Calculations on the Σ9 (771)/(-5-57)[1-10] asymmetric tilt grain boundary in diamond-cubic Si with r²SCAN (remark: a lower structure may exist; may depend on the cell's size) yield a shortest distance between two silicon atoms of 2.28 Å.